Computed values

freestanding (110)-oriented cubic Fm-3m ZrO2 thin film with a thickness of 7 cation layers, bare slab, symmetry preserved; r²SCAN+rVV10 (remark: this method missed its lab check; keeps its phase only while its symmetry is held); change from the bulk in the spacing between cation layers 1 and 2 (counted from the surface, mean of both faces) -22.2 %; change from the bulk in the spacing between cation layers 2 and 3 (counted from the surface, mean of both faces) 13.3 %; change from the bulk in the spacing between cation layers 3 and 4 (counted from the surface, mean of both faces) -3.2 %
polar HfO2 (Pca2_1, No. 29) with 12.5% overall cation-site Y occupancy built up by successively filling adjacent cation layers parallel to the bc plane and 3.12% of the O positions left empty to compensate, Hf28Y4O62 supercell, cell shape and volume relaxed to zero stress; DFT-PBEsol; lattice constant a 5.234 Å; lattice constant b 5.071 Å; lattice constant c 5.086 Å
layered hexagonal (held flat) GaN with Nd on 8.33% of the cation sites, stress-free, one quasi-random Ga44Nd4N48 cell; HSE06 on r²SCAN+rVV10 geometries (remark: not checked against measurements; 4f levels left out); highest filled level relative to the wurtzite phase's (aligned at the anions) 0.46 eV; lowest empty level relative to the wurtzite phase's (aligned at the anions) -0.08 eV
amorphous oxide with a metal composition of In:Ga:Zn = 2:1:2, hydroxyl's O at interstitial H (charge +1); HSE06 on r²SCAN geometries (remark: such values missed their lab check; a learned potential made the glass; some sites aren't minima in HSE06; some sites include a lasting rearrangement of the glass); size of the quadrupole coupling C_Q of ¹⁷O (mean over 14 sites) 5.01 MHz; size of the quadrupole coupling C_Q of ¹⁷O (lowest of 14 sites) 3.62 MHz; size of the quadrupole coupling C_Q of ¹⁷O (highest of 14 sites) 6.61 MHz; scatter (1σ) of the size of the quadrupole coupling C_Q of ¹⁷O (over 14 sites) 0.78 MHz; size of the quadrupole coupling C_Q of ¹⁷O (mean over the 3 sites where it's bonded to 2 In and 1 Zn) 4.45 MHz; size of the quadrupole coupling C_Q of ¹⁷O (mean over the 3 sites where it's bonded to 1 In and 1 Zn) 5.16 MHz
bare Ir(111) surface, S atom (in OS; bonded to O, and to 2 Ir of the surface) of reacted SOCl2 (split into OS (on Ir) and 2 × Cl (on Ir)), at a coverage of 0.98/nm²; PBEsol ΔSCF on r²SCAN+rVV10 geometries (remark: not checked against measurements; other products may be lower); core-level S 2p3/2 binding-energy shift (relative to S bonded to O and 2 Cl in gaseous SOCl2, after adding the adsorbate-free surface's work function) -5.06 eV
initially bare Pd(111), after adsorbing 3.8 H per nm², reaction 1/2 H2(g) → H(surface), 0.79 nm² cell; rev-vdW-DF2//r²SCAN+rVV10 (remark: r2SCAN+rVV10 missed its lab check; its electronic state is in doubt; r2SCAN+rVV10's magnetism here may be an artefact); mean reaction energy (from zero up to this coverage) -0.54 eV; mean reaction energy (from 1.3 per nm² up to this coverage) -0.54 eV
hexagonal lanthanum(III) oxide [P-3m1], point defect Ar_i; DFT-r2SCAN (remark: the guest may have taken a host atom's site); distance from the Ar atom to its nearest neighbour, O (charge +2) 2.55 Å
lone aluminum atom on a free-standing one-layer 1H-NbS2 membrane with one vacant S column (two S atoms missing), where the atom settles on the sheet; rev-vdW-DF2 (remark: the same calculation in r2SCAN+rVV10 missed its lab check); distance from the sheet's mid-plane 1.98 Å
amorphous In-Zn oxide (In:Zn = 1:2), In atom (with a share of the trapped electrons; neighbours O at 2.14, 2.16, 2.21 and 2.21 Å; H at 2.37 Å; nearest metal In at 3.00 Å; 2.37 Å from the defect) at an O vacancy holding one H (charge -1; as H on metal; the missing O was bonded to 2 In and 2 Zn; nearest metals Zn at 1.9 Å, Zn at 2.0 Å, In at 2.2 Å, In at 2.4 Å and Zn at 3.3 Å); DFT-r2SCAN (remark: a learned potential made the glass; it may ionize in a larger cell; metals trap two of the electrons, and in HSE06 such forms are almost never as stable as charge +1); gain of s electrons in the atom's sphere (relative to the same atom without the defect) 0.06
amorphous oxide of In and Zn in the atomic ratio 1:5, O atom (bonded to 2 In and 2 Zn; 2.97 Å from the defect) at an O vacancy (charge 0; the missing O was bonded to 1 In and 3 Zn; nearest metals Zn at 1.7 Å, Zn at 1.8 Å, Zn at 2.1 Å, In at 2.2 Å and Zn at 2.9 Å); HSE06 on r²SCAN geometries (remark: such values missed their lab check; a learned potential made the glass; it may ionize in a larger cell); quadrupole coupling C_Q of ¹⁷O 2.43 MHz
amorphous InGaZnO4 (cooled at 3 K/ps), Ga atom (bonded to 4 O; 3.50 Å from the defect) at an O vacancy (charge 0; the missing O was bonded to 1 In, 1 Ga and 1 Zn; nearest metals Ga at 1.5 Å, Zn at 1.8 Å, In at 1.8 Å, In at 3.4 Å and Zn at 3.4 Å); DFT-r2SCAN (remark: not checked against measurements; a learned potential made the glass; with the core hole its sign may differ); initial-state Ga 1s binding-energy shift (relative to its element's mean in the defect-free film) -0.44 eV; initial-state Ga 1s binding-energy shift (relative to the same atom without the defect) 0.22 eV
WC-type ruthenium monoboride; rev-vdW-DF2; highest phonon frequency, without LO-TO splitting 700 cm-1; zero-point energy 0.072 eV/atom; vibrational entropy at 298 K per mole of formula units 32.2 J/(mol K)
breakup of a free Sn(CF3) molecule into atomic tin and CF3⁻ on electron capture; r²SCAN-D4//ωB97X-D3(BJ) (remark: not checked against measurements; an atom's spin-orbit lowering may be too small); thermochemical threshold energy at 0 K 0.66 eV
N DB with three Ga back bonds near the Al2SiO5/(0001) GaN interface, 1.1 Å into the GaN from interface 2, the N face, (000-1), of GaN against Al2SiO5, total charge 0, reaction: among the atoms of N• + H2, a step that breaks N-H and forms N-H; LC-ωPBE (remark: one path at one site in one model; a more direct path may be much lower; the dangling bond's spin starts on another atom; not checked against measurements); forward barrier 0.80 eV; reverse barrier 0.80 eV
Si3Ge (P-4m2) with Sn on 12.5% of the Ge sites (1.5×10²¹ cm⁻³), ordered alloy, periodic array of neutral dopants, at the undoped r2SCAN lattice, no spin-orbit coupling; TASK on r²SCAN geometries (remark: not checked against measurements); band velocity relative to the undoped band's (corrected for the array's band folding, conduction band, at the level that one electron per dopant would reach) 1; spectral weight kept by the unfolded band (conduction band, at the level that one electron per dopant would reach) 99 %; share of the band on Sn (conduction band, at the level that one electron per dopant would reach) 4.8 %; share of the band on the replaced atom before doping (conduction band, at the level that one electron per dopant would reach) 4.5 %
amorphous oxide with a metal composition of In:Ga:Zn = 1:2:1, H atom (of a hydroxyl; nearest O at 0.966 and 2.55 Å; its O has Zn at 1.99 Å (which has 4 O), Zn at 2.02 Å (4 O), Zn at 2.14 Å (4 O)) at interstitial H (charge -1; as a hydroxyl; nearest metals Zn at 2.5 Å, Zn at 2.5 Å, Zn at 2.5 Å, Ga at 3.2 Å and Ga at 3.2 Å); LAK on r²SCAN geometries (remark: such values missed their lab check, which had only other elements; a learned potential made the glass; metals trap two of the electrons, and in HSE06 such forms are almost never as stable as charge +1; includes a lasting rearrangement of the glass); quadrupole coupling C_Q of ²H 0.302 MHz; field-gradient asymmetry η 0.01
gas-phase dissociative ionization e⁻ + TiCl3(OSiMe3) → TiCl3⁺ + OSiMe3 + 2 e⁻; B2GP-PLYP-D3(BJ)//ωB97X-D3(BJ) (remark: not checked against measurements); thermochemical threshold energy at 0 K 13.87 eV
polar orthorhombic (Pca21) Hf0.5Zr0.5O2 with La on 12.5% of the cation sites and compensating vacancies on 3.12% of the O sites, (001) film at 0% biaxial strain, one quasi-random Hf14Zr14La4O62 cell, single domain, axis 1 the long one and 3 along the polarization as counted from fluorite; DFT (LDA) (remark: not checked against measurements; the polar phase is strongly distorted); piezoelectric constant e33 -0.62 C/m²; piezoelectric constant e31 0.60 C/m²; piezoelectric constant e32 -1.48 C/m²; piezoelectric constant e15 0.25 C/m²; piezoelectric constant e24 0.86 C/m²
TaN (tantalum mononitride) [P-6m2], He at a vacancy trap on the Ta sublattice, He coordinated by 6 N and 8 Ta; DFT-r2SCAN; shortest He-N distance 2.34 Å; shortest He-Ta distance 2.78 Å; distance of He from the nearest ideal Ta site (a vacated one) 0.00 Å
Cl/Si(100)-(2×1) at one Cl per dimer atom, reaction Cl* + aniline → NHPh* + HCl, 1.18 nm² periodic slab, gas held at 10 Pa; transition-state theory on HSE06-D3(BJ)//r²SCAN+rVV10 (remark: not checked against measurements); Arrhenius activation energy of desorption of the gaseous product (250 °C) 0.15 eV; log10 of the rate constant of desorption of the gaseous product in s⁻¹ (250 °C) 12.0
reaction NbCp2* → Nb(Cp)* + (Cp)* on Si-terminated NbSi2(10-12); harmonic transition-state theory on r²SCAN+rVV10//rev-vdW-DF2 (remark: the same calculation in rev-vdW-DF2 missed its lab check on barriers); log10 of the forward rate constant in s⁻¹ (200 °C) 10.6; log10 of the forward rate constant in s⁻¹ (300 °C) 11.1; log10 of the forward rate constant in s⁻¹ (400 °C) 11.4; log10 of the backward rate constant in s⁻¹ (300 °C, per site at unit coverages) 0.6
gas-phase dissociative electron attachment e⁻ + GaMe(OSiH3) → Ga(OSiH3)⁻ + CH3; ωB97M-V//ωB97X-D3(BJ) (remark: not checked against measurements); thermochemical threshold energy at 0 K 0.82 eV
pristine Cu(111), reaction HfCp(NMe2)3 → Hf(C5H5)(NMe2)2* + NMe2* (HfCp(NMe2)3 = (cyclopentadienyl)tris(dimethylamido)hafnium) at a full inhibitor layer of hexafluoroacetylacetone (enol) (bound by Hhfac → C5HO2F6* + ½ H2; 2.7 per nm²), less one molecule per cell,, lateral cell area: 1.48 nm²; r²SCAN+rVV10 (remark: not checked against measurements; the inhibitors move aside, over an unknown barrier); reaction energy (from the separated reactants to the adsorbed products) -0.08 eV
gas-phase reaction InCl2(NEtMe) → InHCl2 + MeN=CHMe; CCSD(T)//PBE0-D3(BJ) (remark: not checked against measurements); activation enthalpy at 298 K (one step) 148.3 kJ/mol
monoclinic (P21/c) Hf0.5Zr0.5O2 with Sn on 12.5% of the cation sites, stress-free, one quasi-random Hf14Zr14Sn4O64 cell; r²SCAN+rVV10; mean Bader charge of Sn 2.60 e; mean Bader charge of Hf 2.72 e; mean Bader charge of Zr 2.69 e; mean Bader charge of O -1.35 e
single Al adatom on a pseudomorphic Al overlayer one atomic layer thick on Ru(0001); transition-state theory on RPBE with r²SCAN+rVV10's prefactor (remark: not checked against measurements; the added element's arrangement is assumed); rate per path of hopping in the easiest direction (25 °C) 2.4e+09 s⁻¹; rate per path of hopping in the easiest direction (100 °C) 1.2e+10 s⁻¹; rate per path of hopping in the easiest direction (250 °C) 7.4e+10 s⁻¹; rate per path of hopping in the easiest direction (400 °C) 2e+11 s⁻¹
gas-phase reaction GaEt3(OH2) → GaEt3 + H2O; r²SCAN-D4//PBE0-D3(BJ) (remark: this method missed its lab check); bond dissociation enthalpy at 298 K 40.6 kJ/mol
MnP-type tungsten monophosphide, r²SCAN geometry, b < a < c setting; PBEsol + Boltzmann transport with a constant relaxation time (remark: the same calculation in r2SCAN missed its lab check on Hall coefficients for a constant mean free path; so anisotropic that a polycrystal's value can lie far from the mean); ordinary weak-field Hall coefficient at 295 K (negative if electron-like) (field along a) -0.818 ×10⁻¹⁰ m³/C; ordinary weak-field Hall coefficient at 295 K (negative if electron-like) (field along b) -5.65 ×10⁻¹⁰ m³/C; ordinary weak-field Hall coefficient at 295 K (negative if electron-like) (field along c) 2.35 ×10⁻¹⁰ m³/C; ordinary weak-field Hall coefficient at 295 K (negative if electron-like) (averaged over directions) -1.37 ×10⁻¹⁰ m³/C
gas-phase dissociative ionization e⁻ + AlMe2(SMe) → AlMe2⁺ + SMe + 2 e⁻; CCSD(T)//ωB97X-D3(BJ) (remark: not checked against measurements); thermochemical threshold energy at 0 K 10.15 eV
wz-GaN with a cation-site Lu concentration of 4.17%, σ = 0, single SQS configuration, Ga46Lu2N48; DFT-HSE06 (remark: the same calculation in r2SCAN+rVV10 missed its lab check); optical permittivity perpendicular to c 5.14; optical permittivity along c 5.28
Al (aluminium) [Fm-3m], Si_Al at the unstable stacking fault along the 1/6[11-2] slip path on (111); RPBE on r²SCAN geometries (remark: not checked against measurements); segregation energy (on the site nearest the fault plane, negative if bound) -0.066 eV
EtSH adsorbed on Ge(100)-(2×1), with one Cl on each dimer atom, not dissociated, surface concentration 0.78E14 cm-2; r²SCAN+rVV10; shortest nonbonded distance from adsorbate H to surface Cl 2.86 Å